rev-vdW-DF2 gives the transition state for diffusion of O into the stepped Ir(211) surface (the most weakly bound atom of an adsorbed layer of 15.1 O atoms/nm² (11 per cell), with the others left on the surface, between its most stable site on the surface and that up to 2.15 Å deep) a lower frequency of the two O modes orthogonal to the reaction coordinate in a rigid host of 447 cm-1 and a ν⊥(O) (higher of two modes perpendicular to the path, fixed host) of 560 cm-1.

r2SCAN+rVV10 gives the reaction O-H* + O-Nb(NtBu)(NEt2)2* → (O)2Nb(NtBu)(NEt2)* + HNEt2 (later ligand exchange; following O-H* + Nb(NtBu)(NEt2)3 → O-Nb(NtBu)(NEt2)2* + HNEt2; the grafted Nb is bonded to one O of the surface) on amorphous SiO2 with 4.1 OH per nm² (1.45 nm² cell) (remark: one patch of a glass that a learned potential made) a zero-point correction to the activation barrier (from the start of the path) of -0.04 eV.

r2SCAN-D4/SMD//B3LYP-D4 gives the Ge(GeH3)3-GeH3 + H2O2 reaction in water (Ge–Ge bond oxidation, Ge cluster model) (one-step oxidation, [etchant] = 1 M, 3 extra explicit H2O) (remark: this method missed its lab check) a GTS − G_reactants (separated reactants) for making 2 Ge-O bonds and breaking Ge-Ge and O-O, at 25 °C of 138.8 kJ/mol.

HSE06 on r2SCAN geometries predicts that an additional Ni atom in porous low-k organosilicate (SiCOH) containing two CH3 groups for every three Si (net charge +1, mean of the cells) (remark: not checked against measurements; the glass is a bond-switching model) has an energy barrier to migrate 10 Å from the most stable site of 0.94 eV.

HSE06 ΔSCF on r2SCAN geometries predicts that F on O's site next to a vacancy of O in α-quartz GeO2 [P3121] (charge +1, atom: Ge with 3 O at 1.74 to 2.04 Å and 1 Ge at 2.48 Å, part of the defect) (remark: such values missed their lab check) has a change in germanium 2p binding energy from its perfect-crystal value of 0.98 eV.

HSE06//r2SCAN+rVV10 predicts that a single chromium adatom supported on monolayer PtSe2 in the 1T phase (remark: the same calculation in r2SCAN+rVV10 missed its lab check on barriers; the program warned about an electronic state; may depend on the cell and k-mesh; assumes that the spin changes freely along the path) has a lowest hopping diffusion barrier of 0.048 eV.

HSE06 predicts that W on Hf's site next to a vacancy of O in HfZrO4 [Pc] (polar orthorhombic phase, Hf and Zr in alternate (001) planes, charge +3, spin 1/2, on the O site with 2 Hf and 2 Zr at a mean 2.19 Å, about C1 symmetry, nucleus: Zr with 7 O at 2.03 to 2.32 Å, 3.4 Å from the atom with the most spin) has a net unpaired spin inside the atomic Voronoi polyhedron of 0.009 electrons, an integrated s spin density inside the atomic PAW sphere of 0.004 electrons, a p-orbital spin population in the atom's PAW sphere of 0.001 electrons and a d-orbital spin population in the atom's PAW sphere of 0.006 electrons.

r2SCAN+rVV10 predicts that a surface Ga atom (bonded to 3 O, and to S of the adsorbate; 0.1 Å below the adsorbate-free surface's top heavy atom) beside intact adsorbed EtSH on clean β-Ga2O3(010) surface (adsorption density 0.73 nm⁻²) (remark: the surface is metastable, as it has a lower form; at best metastable, as a reacted form is lower) has a shortest Ga-O bond distance of 1.76 Å, a maximum Ga–O bond length of 1.87 Å and a Ga–S(ads) bond length of 2.38 Å.

r2SCAN+rVV10 gives zinc-doped ZrO2 in the polar Pca2_1 phase, Zn on 3.12% of cation sites with compensating V_O on 1.56% of O sites ((001)-oriented film at -2% epitaxial strain, biaxial, one Zr31ZnO63 special quasirandom structure, uniform switching through the Pbcm phase, oxygen ions passing through the cation planes) (remark: this method missed its lab check; real films switch at far lower fields) an ideal coercive field from the steepest point of the switching energy profile, forward of 13.5 MV/cm and an intrinsic Ec from the steepest slope of the path (backward) of 13.5 MV/cm.

ωB97M-V/SMD//B3LYP-D4 gives the first intermediate in the aqueous cleavage of the In-O bond of [In(OH)3-OSi(OH)3]⁻ (a cluster model of a silicate of In) by H2O2 (keeping its O-O bond) (3 further explicit waters, etchant at 1 mol/L, a path on which the metal first binds the new group; at this point: with the bond whole and a new group other than water on the metal) a Wiberg bond order between the central In and the leaving O of 0.38.

r2SCAN+rVV10 predicts that the reaction Si-O + CH3OH → Si-OCH3 + H-O of one molecule with one Si-O bond in amorphous SiOCN (hydrogen content 11 at.%, cell composition Si40O40N18C10H14) (transition state for one representative 1.64 Å bond, attacked Si coordinated to 2 O and 2 C, leaving O coordinated to 2 Si at 120° to that bond) (remark: the glass is a bond-switching model; other bonds change too; the attacked bond doesn't fully break) has a magnitude of the imaginary frequency with all other glass atoms fixed of 276 cm-1, a separation between the Si under attack and the departing O of 1.77 Å, a distance from the molecule-derived O to the attacked Si site of 2.47 Å, a d(O_molecule–H_transferred) of 1.62 Å and an O···H distance (leaving atom to transferred atom) of 1.01 Å.

HSE06 gives Y-site Ca neighboring O-site F (CaY–FO) in cubic Y2O3 (charge -1, spin 1/2, on the Y site with 6 O at a mean 2.28 Å, about C1 symmetry, nucleus: F with 1 Ca at 2.30 Å and 3 Y at 2.34 to 2.42 Å, part of the defect, 2.34 Å from the atom with the most spin) (remark: in a test radical the isotropic part was over 25% off the all-electron value) a ¹⁹F principal hyperfine coupling constant (smallest in magnitude) of 173 MHz, a ¹⁹F principal hyperfine coupling constant (intermediate in magnitude) of 176 MHz, a largest-magnitude principal value of the ¹⁹F hyperfine tensor of 266 MHz and a core-polarization contribution to the isotropic ¹⁹F hyperfine constant of -16.3 MHz.

r2SCAN gives a regular Si-Si bond with added NH near the interface of SiO2 on relaxed Si0.25Ge0.75(001) (at a depth of 0.7 Å in the Si0.25Ge0.75 from interface 2) (remark: one site in one model; a lower structure may be missing; not checked against measurements) an EB vs. free NH radical, positive if bound, constant charge 0 of 4.85 eV, an energy released on binding a free NH radical, EF at the VBM of Si0.25Ge0.75 of 4.85 eV, an Eb (>0 bound, free NH radical reference) at midgap EF of Si0.25Ge0.75 of 4.85 eV and a binding energy (positive if bound) relative to a free NH radical, Fermi level at the CBM of Si0.25Ge0.75 of 4.85 eV.

LAK on r2SCAN geometries predicts that an O atom (bonded to 2 Ga and 1 Zn at 1.82 to 1.96 Å) in amorphous Ga-Zn mixed oxide with a molar Ga-to-Zn ratio of 1:1 (defect-free, melt-quenched sample 3) (remark: such values missed their lab check; a learned potential made the glass) has a NQCC C_Q for ¹⁷O of 4.24 MHz.

ωB97X-D3(BJ) predicts that gaseous triplet Rh(SiH3)2Cl3 (remark: a species has a lower, rearranged form; a species is a high-lying triplet, not what would really form) has a μ_tot of 2.07 D.

rev-vdW-DF2 predicts that solid Pr(phen)(S2CNEt2)3 (P21/c phase, molecular solid, 4 formula units in each primitive cell) (remark: this method missed its lab check on differences between like compounds; this functional's sublimation energies depend on the pseudopotentials) has a vibrationless sublimation energy Δ_subE at 0 K of 266.6 kJ/mol, a heat of sublimation at 298 K (approximated as static energy − 2RT) of 261.7 kJ/mol, an intermolecular cohesive energy (molecules fixed in their crystal conformation) of 287.8 kJ/mol and an energy change upon gas-phase geometry optimization of a molecule extracted from the crystal of -21.2 kJ/mol.

r2SCAN+rVV10 gives a surface O atom (bonded to 2 Hf, and to Al of the adsorbate; level with the adsorbate-free surface's top heavy atom) beside intact adsorbed AlMe2(OiPr) on HfO2(-111) (monoclinic, clean surface) (adsorption density 0.76 nm⁻²) a shortest O-Hf bond distance of 2.05 Å, a maximum O–Hf bond length of 2.13 Å and an O–Al(ads) bond length of 1.77 Å.

HSE06-D3(BJ)//r2SCAN+rVV10 with a CCSD(T) cluster correction gives the etch step (*Si)2(*SiBr)SiBr + H2O(g) + H2O(g) → (*Si)2(*SiBr)Si(OH) + HBr(g) + H2O(g) (H2O replacing Br, with a second H2O as the proton's relay) on Si(100)-(2×1), with one Br on each dimer atom (1.18 nm² cell) (remark: r2SCAN+rVV10 missed its lab check on barriers) an activation energy from the adsorbed state of 0.81 eV, an E(TS) − E(separated reactants) of 0.30 eV, an E(TS) − E(adsorbed products) of 0.64 eV and an effective barrier (largest energy rise from an earlier to a later state along the pathway, including desorption) of 0.81 eV.

HSE06 on r2SCAN geometries gives an H atom (neighbours Zn at 1.74 Å (which has 4 O), Zn at 1.80 Å (4 O); nearest O at 2.55 and 2.60 Å) at an O vacancy with one H 2.8 Å away (charge 0; as H on metal; the missing O was bonded to 1 In, 1 Ga and 2 Zn; the metals nearest to the vacant site are Ga at 2.0 Å, In at 2.0 Å, Zn at 2.2 Å, Zn at 2.5 Å and In at 3.6 Å) in amorphous 3:2:1 indium-gallium-zinc oxide (remark: not checked against measurements; a learned potential made the glass; it may ionize in a larger cell; this form is never the stable one in HSE06) a ¹H Fermi contact hyperfine coupling of 89 MHz, an A_min(¹H) (hyperfine principal value of smallest magnitude) of 87.0 MHz, a principal value of A(¹H) with the second-largest magnitude of 87.0 MHz and a largest-magnitude eigenvalue of the ¹H hyperfine matrix of 93.0 MHz.

ωB97M-V/C-PCM//B3LYP-D4 predicts that SiF3(SiH2F) + H2O2 → SiF3(OSiH2F) + H2O (in water) (solutes in molecular (undissociated) form, 1 M in pure water, implicit solvation only) (remark: checked against only a few measurements) has a free-energy change ΔG from reactants to products at 25 °C of -578.0 kJ/mol.

B3LYP-D4/C-PCM gives the second intermediate in the aqueous cleavage of the B-O bond of B(OH)2-OSi(OH)3 (a cluster model of borosilicate glass) by acid hydrolysis with H3O⁺ (6 further explicit waters, etchant at 1 mol/L, associative path; at this point: adduct) a B–O distance to the leaving group of 1.561 Å.

r2SCAN predicts that 4H-SiC (P63mc) with O on 2.78% of the Si sites (1.3×10²¹ cm⁻³) (periodic array of neutral dopants, site beside 4 C (hexagonal), at the undoped r2SCAN lattice, site symmetry m, no spin-orbit coupling) (remark: not checked against measurements; another form is close in energy, and other methods may prefer it) has a ΔE on doping, lowest split VBM level (minority spin) of -0.398 eV, a share of the valence-band-edge spectral weight in its lowest-energy split component (minority spin) of 10 %, a ΔE on doping, 2nd-lowest split VBM level (minority spin) of -0.119 eV, a host VBM character of the second-lowest VBM-derived minority-spin level of 7 %, a third-lowest split VBM level, shift on doping, minority spin of 0.019 eV and a minority-spin VB-edge spectral weight in the third-lowest split level of 39 %.

harmonic transition-state theory on rev-vdW-DF2 predicts that the surface dissociation step CHN(CH)CHCHN* + * → CHN(C)CHCHN* + H* on Co/Si-terminated CoSi2(110) (remark: this method missed its lab check on barriers) has a lg(k_fwd/s⁻¹) at 200 °C of 4.5, a lg(k_fwd/s⁻¹) at 300 °C of 6.0 and a lg(k_fwd/s⁻¹) at 400 °C of 7.1.

HSE06 on r2SCAN geometries gives an H atom (of a hydroxyl; nearest O at 0.970 and 2.24 Å; its O has In at 2.17 Å (which has 5 O), In at 2.33 Å (6 O), In at 2.34 Å (5 O)) at interstitial H (charge +1; as a hydroxyl; nearest metals In at 2.5 Å, In at 2.5 Å, In at 2.6 Å, In at 2.7 Å and In at 3.5 Å) in amorphous In-Zn mixed oxide with a molar In-to-Zn ratio of 1:2 (remark: such values missed their lab check, which had only other elements; a learned potential made the glass; includes a lasting rearrangement of the glass) a NQCC C_Q for ²H of 0.289 MHz and an EFG asymmetry parameter η of 0.01.